rhombohedral Br$_6$PaRb (R-3m, no. 166) | vdW-DF-cx | formation energy per atom: -1.5 eV per atom